Computed values

tetragonal Fe1 Ni6 W1 (space group P4/mmm), at 7.5 GPa by DFT-r2SCAN → density of states within about 0.2 eV of the Fermi level 0.883 states/eV per atom, spin polarisation near the Fermi level -9.57 %, largest spin moment on one atom 3.241 μB
orthorhombic Ba1 Bi2 Mg1 Zn1 (space group Cmc21) by DFT-r2SCAN → density of states within about 0.2 eV of the Fermi level 0.036 states/eV per atom
tetragonal Au1 Mn2 Pd1 Sb2 (space group P-4m2) by DFT-r2SCAN → density of states within about 0.2 eV of the Fermi level 0.197 states/eV per atom, spin polarisation near the Fermi level 65.45 %, largest spin moment on one atom 4.284 μB
trigonal In1 Se2 (space group P-3m1) by DFT (LDA) → density of states within about 0.2 eV of the Fermi level 0.558 states/eV per atom, mean Fermi velocity 6.808 10⁵ m/s
cubic scandium bismuthide (space group Pm-3m) by SCAN → density of states within about 0.2 eV of the Fermi level 1.370 states/eV per atom
orthorhombic Ag3 La4 Li1 (space group Pmm2) by DFT-r2SCAN → density of states within about 0.2 eV of the Fermi level 0.918 states/eV per atom
tetragonal Ag2 Al4 Ir1 Pt1 (space group P4mm), +3% uniaxial strain along [100], other dimensions held by DFT-PBEsol → density of states within about 0.2 eV of the Fermi level 0.317 states/eV per atom, energy relative to the unstrained cell 7.675 meV/atom, uniaxial stress, positive in tension 4.884 GPa
tetragonal In1 Pt2 (space group I4/mmm), at 15 GPa by DFT-r2SCAN → density of states within about 0.2 eV of the Fermi level 0.359 states/eV per atom, mean Fermi velocity 8.328 10⁵ m/s, enthalpy relative to the P63/mmc structure 57.58 meV/atom
hexagonal C2 Pb1 Sn1 V4 (space group P-6m2) by DFT (LDA) (remark: doubtful: the average over energy may be far from the value at the Fermi level itself, and can even change the other way) → density of states within about 0.2 eV of the Fermi level 0.675 states/eV per atom
Ti4Co3Ni (space group Amm2) by HSE12s → density of states within about 0.2 eV of the Fermi level 0.469 states/eV per atom
Tl3Bi (space group P63/mmc) by DFT-PBEsol → density of states within about 0.2 eV of the Fermi level 0.456 states/eV per atom
θ-TaN (space group P-6m2), +4.5% shear strain between [1-100] and [11-20] by SG4 → density of states within about 0.2 eV of the Fermi level 0.029 states/eV per atom, energy relative to the unstrained cell 15.89 meV/atom, shear stress 10.74 GPa